## Li1 Mn1 Rb1 Se2 (I-4m2)
HSE results
theoretical least direct gap: 3.47 eV

## V3OF11 (P21)
HSE results
theoretical least direct gap: 3.57 eV

## C1 Cu1 O5 Rb5 (Pmm2)
HSE results
theoretical least direct gap: 2.21 eV
theoretical band gap with spin-orbit coupling: 2.19 eV

## C10H8Cl2CuN2 (C2/c)
HSE results
theoretical least direct gap: 3.17 eV

## VBrCl2 (P-1)
HSE results
theoretical least direct gap: 2.82 eV

## Bi1 La1 Rb2 Te4 (P2/m)
HSE results
theoretical least direct gap: 2.22 eV
theoretical band gap with spin-orbit coupling: 1.40 eV
theoretical least direct gap with spin-orbit coupling: 1.55 eV

## Ag1 La1 O1 S1 (Pcca)
HSE results
theoretical least direct gap: 3.44 eV
theoretical band gap with spin-orbit coupling: 3.37 eV

## Ba2 Ni1 O6 Pu1 (Fm-3m)
r2SCAN+U results
theoretical least direct gap: 0.73 eV
theoretical band gap with spin-orbit coupling: 0.56 eV

## Ce3 In1 K3 S8 (R-3m)
HSE results
theoretical least direct gap: 1.29 eV

## C10H13N5OS (C2)
HSE results
theoretical least direct gap: 4.07 eV
theoretical band gap with spin-orbit coupling: 3.98 eV

## TlNbO4 (P2/c)
HSE results
theoretical least direct gap: 3.68 eV
theoretical band gap with spin-orbit coupling: 3.56 eV
theoretical least direct gap with spin-orbit coupling: 3.68 eV

## Cl6 In3 Rb1 Tl2 (C2/m)
HSE results
theoretical least direct gap: 2.93 eV
theoretical band gap with spin-orbit coupling: 2.82 eV
theoretical least direct gap with spin-orbit coupling: 2.82 eV

## Al10Si2O19 (Pm)
HSE results
theoretical least direct gap: 5.80 eV
theoretical band gap with spin-orbit coupling: 5.79 eV

## B1 Ga1 Li2 S4 (I-4)
r²SCAN results
theoretical least direct gap: 3.45 eV

## C12H14N2O10U (P-1)
HSE results
theoretical least direct gap: 3.79 eV
theoretical band gap with spin-orbit coupling: 3.57 eV
theoretical least direct gap with spin-orbit coupling: 3.59 eV

## Co1 F6 Rb3 (C2/m)
HSE results
theoretical least direct gap: 4.19 eV